Within LAK on r²SCAN geometries, an In atom (bonded to 6 O; 2.90 Å from the defect) at interstitial H (charge +1; as a hydroxyl; nearest metals In at 2.6 Å, In at 2.7 Å, In at 2.7 Å, Zn at 2.8 Å and In at 2.9 Å) in amorphous In-Zn-O with In:Zn = 2:1 (remark: such values missed their lab check, which had only other elements; a learned potential made the glass; includes a lasting rearrangement of the glass) is found to have a quadrupole coupling C_Q of ¹¹⁵In of -83 MHz.
An O atom (neighbours Zn at 1.89 Å (which has 3 O), Zn at 1.96 Å (4 O), Zn at 2.00 Å (4 O), Zn at 2.10 Å (4 O); 2.46 Å from the defect) at an O vacancy (charge +2; the missing O was bonded to 1 In, 1 Ga and 2 Zn; nearest metals Ga at 1.9 Å, Zn at 2.3 Å, Zn at 2.3 Å, In at 2.8 Å and Zn at 3.4 Å) in a-In–Ga–Zn–O with cation ratio In:Ga:Zn = 1:3:2 was studied in LAK ΔSCF on r²SCAN geometries (remark: not checked against measurements; a learned potential made the glass; without the cell's charged background, about 0.2 eV higher per unit of positive charge), where its core-level O 1s binding-energy shift (relative to its element's mean in the defect-free film) equals -0.03 eV.
The reaction Ge-Ge + NH3 → Ge-NH2 + H-Ge of one molecule with one Ge-Ge bond in GeSe with an amorphous structure (lowest value found among bonds of this type) was studied in r²SCAN on r²SCAN+rVV10 geometries (remark: the same calculation in r2SCAN+rVV10 missed its lab check on reaction energies; a learned potential made the glass), where its reaction energy (from the free gas and the empty glass, negative if favourable) equals 0.61 eV.
Within RPBE//r²SCAN+rVV10, the reaction GeH3(g) + H* → GeH4(g) (abstraction by a radical) at a surface Si atom on H-covered Si(111) (1.15 nm² cell) (remark: r2SCAN+rVV10 missed its lab check on barriers; a barrierless path may exist) is found to have an activation barrier (from the adsorbed state) of -0.09 eV, a transition-state energy (relative to the separated reactants) of 0.07 eV, a reverse barrier (largest rise from a minimum to a saddle) of 0.24 eV and an overall barrier (largest rise from any state to a later one, desorption included) of 0.16 eV.
An ordered monolayer of the amine C8H19N (R-NH2 → RNH2*, R = octyl) on bare WC(0001), ending in W (molecular coverage 4.55 nm⁻², 1 per periodic cell) was studied in rev-vdW-DF2 (remark: this kind of calculation missed its lab check; such changes were mostly too negative), where its change in work function on coating equals -2.79 eV.
the reaction Cu(P(CH3)3)(acac)* → Cu(P(CH3)3)* + acac* on Al-terminated θ-CuAl2(001) precovered with 2.7 CH3CH(CH2)CH3 per nm² (1.83 nm² cell, acac: acetylacetonate) was studied in optB88-vdW//rev-vdW-DF2 (remark: the same calculation in rev-vdW-DF2 missed its lab check on clean surfaces' barriers; the surface itself rearranges; a bond is so stretched that an adsorbate may be little more than its pieces; the layer rearranges into a higher form than its reference, and a lower one may exist; an adsorbed state may be short-lived; it may split as it lands; the search may have missed a lower arrangement of the layer; no saddle, as the path falls straight to the products), where its energy of the proposed path's top above the adsorbed reactant equals 0.08 eV.
The reaction OH(surface) + HBr(g) → Br(surface) + H2O(g) on hydroxylated monoclinic ZrO₂(001) with a bridging OH coverage of 7.5 per nm², in which 0.9 OH per nm² have been replaced by Br (A = 1.07 nm² per surface cell) was studied in RPA@PBEsol//r²SCAN+rVV10 (remark: not checked against measurements), where its mean reaction energy (from zero up to this coverage) equals 0.03 eV.
Within PBEsol on HSE06 geometries, Ti at the Hf position complexed with the H interstitial (Ti(Hf)–Hᵢ) in polar orthorhombic hafnium dioxide in Pca2₁ (charge 0, spin 1/2, about C1 symmetry, nucleus: Ti with 7 O at 2.08 to 2.34 Å and 1 H at 2.30 Å, part of the defect and with the most spin) (remark: not checked against measurements; the electron may be partly the host's own) is found to have a quadrupole coupling eQVzz/h of ⁴⁷Ti of 50.2 MHz.
Within r2SCAN, cleavage on the (10-10) plane of InP in P63mc (wurtzite structure) (remark: this method missed its lab check; leaves out plastic flow and lattice trapping) is found to have a Griffith mode-I fracture toughness (lowest over the crack front's directions) of 0.344 MPa m^0.5 and a Griffith mode-I fracture toughness (highest over the crack front's directions) of 0.349 MPa m^0.5.
anatase-phase TiO₂ in which 2 Y and 1 W replace Ti atoms in a cell of 16 formula units (fully optimized lattice, most stable atomic arrangement found) was studied in LDA (remark: the same calculation in r2SCAN+rVV10 missed its lab check; the rutile cell can't hold a distortion that may lower it; these methods wrongly put other TiO2 phases below rutile), where its energy relative to the rutile phase equals -10.2 meV per formula unit.
amorphous Ru50Ti50 (melt-quenched, atoms at rest) was studied in PBEsol + Kubo-Greenwood (remark: the same calculation in r2SCAN missed its lab check on glasses; a learned potential made the glass), where its residual resistivity equals 158 μΩ cm.
The reaction CH2* → CH* + H* (decomposition of an adsorbed fragment; the group's H moves to a surface Ge atom that is two bonds from its site) bridging the two atoms of one dimer (Ge and Ge) on otherwise clean Si(001)-2×1, with its top layer of Ge (2.36 nm² cell) was studied in r²SCAN+rVV10, where its H-Ge distance at the transition state (a bond that the reaction forms) equals 1.64 Å, its C-H distance at the transition state (a bond that the reaction breaks) equals 2.10 Å and its lower bound on the transition state's imaginary frequency equals 760 cm-1.
a 5-atom Mn cluster on θ-TaN(0001), with a full layer of NH in the places of the next N (lowest form found, unreacted with the surface) was studied in r²SCAN+rVV10 (remark: this method missed its lab check; rests on an intact structure that is metastable against reacting with the surface; the program warned about an electronic state; the slab's magnetism may be an artefact; an idealized termination; the flat form isn't level), where its binding energy per atom against isolated adatoms (positive if bound) equals -0.37 eV, its energy to detach one atom as an isolated adatom equals -0.74 eV, its binding energy per atom against free atoms (positive if bound) equals 2.26 eV and its energy to split into adsorbed clusters of 3 and 2 atoms equals 0.14 eV.
The etch step (*O)3SiF + CF4(g) → (*O)2SiF2 + *OCF3 (CF4 breaking the Si-O back bond) on a-SiO₂ with 4.1 surface OH sites per nm² (Si site, starting coordination 1 F (1.58 Å) + 3 O (1.60, 1.61, 1.63 Å), rupture of the 1.63 Å bond, lateral cell area 1.45 nm²) was studied in r²SCAN+rVV10 (remark: one patch of a glass that a learned potential made; one site of one small amorphous model; the reference surface relaxed to a lower form; the surface is metastable, as it has a lower form), where its length of the new Si-F bond in the product equals 1.58 Å and its length of the new O-C bond in the product equals 1.34 Å.
Mo at the Ti position (Mo(Ti)) in rutile (titania) (charge -1, spin 3/2, about D2h symmetry, nucleus: Ti with 6 O at 1.90 to 2.01 Å, 2.95 Å from the atom with the most spin, mean of 2 alike) was studied in DD-PBE0 on HSE06 geometries (remark: not checked against measurements), where its quadrupole coupling eQVzz/h of ⁴⁷Ti equals 21.7 MHz.
Within HSE06 ΔSCF, an O atom (bonded to 1 Zn at 1.93 Å, 2 Ga at 1.99 to 2.10 Å and 1 In at 2.14 Å; 2.4 Å from the defect's centre; 3.9 Å into the amorphous InGaZnO4 from the interface) at an O vacancy (charge 0; 3.9 Å into the amorphous InGaZnO4 from the interface) in a stack of amorphous Al2O3 on amorphous InGaZnO4 (remark: atoms' shifts narrowly missed their lab check; one small model of the interface; includes a wider rearrangement of the stack) is found to have a core-level O 1s binding-energy shift (relative to the same atom without the defect) of -0.31 eV.
Ge DB with Ge_2O backbonding near the SiO₂/Ge(001) interface (0.6 Å into the Ge from interface 1, total charge 0, reaction: Ge• + HCl → Ge-Cl + H) was studied in r2SCAN (remark: one path at one site in one model; the released atom ends up bonded, not free; an end point may not be fully relaxed; may include a change elsewhere in the stack; the path dips below its start; not checked against measurements), where its reaction energy (final less initial state) equals 0.59 eV.
Gd at the Al position (Gd(Al)) in ordered Ga₀.₂₅Al₀.₇₅P in P4̄3m (ordered structure, atoms exchanged with the bulk elements) was studied in HSE06 (remark: the guest's 4f shell is frozen; not checked against measurements), where its formation energy with Fermi level in mid gap equals 0.28 eV, its most stable charge with Fermi level in mid gap equals 0.00 e and its formation energy with Fermi level at valence band top (charge 0) equals 0.28 eV.
An O atom (bonded to 1 In and 2 Ga at 1.83 to 2.25 Å) in a-In–Ga–Zn–O with cation ratio In:Ga:Zn = 1:3:6 (quenched structure 5, no defects) was studied in r2SCAN (remark: such values missed their lab check; a learned potential made the glass), where its quadrupole coupling C_Q of ¹⁷O equals 4.83 MHz and its field-gradient asymmetry η equals 0.44.
Within r²SCAN+rVV10, the reaction O-H* + ZrCp(NMe2)3 → O-Zr(C5H5)(NMe2)2* + HNMe2 (first ligand exchange) on Ge(100)-(2×1) with each dimer carrying OH on one atom and H on the other, OH always on the same side of the row (lateral cell area of 1.28 nm²) is found to have a length of the new Zr-O bond in the product of 1.95 Å.
A metal with a share of the trapped electrons at an O vacancy holding one H (charge -1; with two electrons trapped on metals) in glassy Ga₂O₃ was studied in LAK on r²SCAN geometries (remark: such values missed their lab check; a learned potential made the glass; some sites aren't minima in HSE06; some sites include a lasting rearrangement of the glass), where its size of the quadrupole coupling C_Q of ⁷¹Ga (mean over 52 sites where that is Ga) equals 26.7 MHz, its size of the quadrupole coupling C_Q of ⁷¹Ga (lowest of 52 sites where that is Ga) equals 11.8 MHz, its size of the quadrupole coupling C_Q of ⁷¹Ga (highest of 52 sites where that is Ga) equals 41.2 MHz, its scatter (1σ) of the size of the quadrupole coupling C_Q of ⁷¹Ga (over 52 sites where that is Ga) equals 6.4 MHz, its size of the quadrupole coupling C_Q of ⁷¹Ga (mean over the 3 sites where it's bonded to 2 O and 1 H) equals 25.6 MHz and its size of the quadrupole coupling C_Q of ⁷¹Ga (mean over the 37 sites where it's bonded to 3 O) equals 27.0 MHz.
Within r2SCAN, Mo at the W position complexed with the H interstitial (Mo(W)–Hᵢ) in tungstenite (tungsten disulphide) in P6₃/mmc (2H phase, at the experimental lattice parameters, q = -1) is found to have a Bader charge of S (one atom 0.6 Å from the defect's centre) of -0.48 e, a Bader charge of W (mean over 2 atoms 2.3 Å from the defect's centre) of 1.32 e, a Bader charge of S (one atom 2.8 Å from the defect's centre) of -0.70 e, a Bader charge of S (mean over 2 atoms 2.9 Å from the defect's centre) of -0.69 e, a Bader charge of S (mean over 2 atoms 3.4 Å from the defect's centre) of -0.69 e and a Bader charge of S (mean over 2 atoms 3.9 Å from the defect's centre) of -0.69 e.
Os diffusing by the vacancy mechanism in TiSi (titanium monosilicide) in Pnma (on the Ti site, paired with a V_Ti, axes b < c < a) was studied in r2SCAN (remark: not checked against measurements; activation energies built on it missed their lab check), where its migration barrier (along [010]) equals 3.33 eV, its upper bound on the migration barrier (in all three dimensions) equals 3.80 eV and its top of the highest hop in which the guest moves (above the lowest guest-vacancy pair) equals 2.91 eV.
polar o-Hf₀.₅Zr₀.₅O₂ with 6.25% of the cations replaced by Er and 1.56% of the O sites left vacant as compensation ((001) film, 0% biaxial strain, Hf₁₅Zr₁₅Er₂O₆₃ SQS cell, homogeneous polarization switching via Pbcm with O crossing the cation planes) was studied in r²SCAN+rVV10, where its mean travel of the anions relative to the cations equals 0.706 Å and its effective charge of an anion over its travel equals -2.02 e.
The band of the rock of NH2 bonded to Si (2 modes per cell) at the reacting site before the step N-H* + SiMe3Cl → N-SiMe3* + HCl on β-Si3N4(0001) with 6.0 NH2 and 6.0 NH per nm² (1.5 nm² cell) was studied in PBEsol (remark: not checked against measurements; rough, from few k-points), where its infrared intensity (per cell, summed over both in-plane directions) equals 280 km/mol.
A C atom (in C9H24N3Zr; bonded to 3 H and N; one of 3 alike) of the adsorbed product of the step O-H* + Zr(NEtMe)4 → O-Zr(NEtMe)3* + HNEtMe on hydroxyl-terminated hexagonal La₂O₃(0001) with a surface OH density of 10.0 nm⁻² (adsorbed at an areal density of 0.83/nm²) was studied in HSE06 ΔSCF on r²SCAN+rVV10 geometries (remark: its lab check passed, but had no case like this; one of several forms of this termination; the surface is metastable, as it has a lower form; the product may have lower forms; a little less sure, as it converged slowly), where its core-level C 1s binding energy (from the vacuum level of the adsorbate-free surface, calibrated to one measured line) equals 289.35 eV.
monolayer SnS2 on a polar monolayer of CuBiP2S6 (√3×√3 on 1×1 cells, rotated by 30°, the polar layer strained to fit, the polar layer's dipole away from SnS2, which lies on its side without the Cu) was studied in optB86b-vdW (remark: not checked against measurements), where its valence band maximum relative to the vacuum above equals -6.446 eV and its conduction band minimum relative to the vacuum above equals -5.371 eV.
Within a collision-limit estimate on ωB97M-V//PBE0-D3(BJ), the gas-phase reaction Ti(nPr)(OMe)3 → Ti(OMe)3 + nPr (remark: not checked against measurements) is found to have a log10 of an upper bound on the high-pressure rate constant in s⁻¹ (200 °C) of -3.3, a log10 of an upper bound on the high-pressure rate constant in s⁻¹ (300 °C) of 0.9 and a log10 of an upper bound on the high-pressure rate constant in s⁻¹ (400 °C) of 3.8.
a single W adatom on the Ta_0.75Ti_0.25 top layer of Ta(110) was studied in r²SCAN+rVV10 (remark: this method missed its lab check on metal adatoms; the slab's magnetism may be an artefact; the added element's arrangement is assumed), where its adsorption energy from the free atom (negative if bound) equals -6.404 eV.
Within r2SCAN, the V-O pair (V on Cu's site and interstitial O) in Cu in Fm-3m (108-site supercell, 1.76 Å apart, sharing 3 host neighbours, O beside 3 Cu) (remark: not checked against measurements) is found to have a binding energy (positive if they attract) of 0.718 eV.
Within HSE06 on r²SCAN geometries, an O atom (bonded to 1 In and 3 Zn at 1.91 to 2.22 Å) (the higher in coupling of 2 such) in amorphous In-Zn-O with In:Zn = 1:5 (quenched structure 4, no defects) (remark: such values missed their lab check; a learned potential made the glass) is found to have a quadrupole coupling C_Q of ¹⁷O of 3.89 MHz.
Within HSE06 on r²SCAN geometries, a Ga atom (bonded to 4 O; 3.66 Å from the defect) at an O vacancy holding one H (charge +1; as H on metal; the missing O was bonded to 2 Ga and 1 Zn; nearest metals Ga at 1.6 Å, Zn at 2.6 Å, Ga at 2.7 Å, Ga at 2.9 Å and Ga at 3.1 Å) in a-In–Ga–Zn–O with cation ratio In:Ga:Zn = 1:2:1 (remark: such values missed their lab check; a learned potential made the glass) is found to have a quadrupole coupling C_Q of ⁷¹Ga of -22.0 MHz.